Simulation summary

Calculations on Na3(OH)Te [R3m] with r2SCAN+rVV10 yield a formation energy of -1.29 eV per atom.
Calculations on NdZnAsO [P6_3mc, hexagonal] with DFT (r2SCAN) yield a formation energy of -1.94 eV per atom.